Task: estimate the HSE result for B3 aluminum arsenide.
Answer: calculated direct band gap 2.897 eV
In the lab, it shows a smallest direct gap of 3.0 eV (approximate).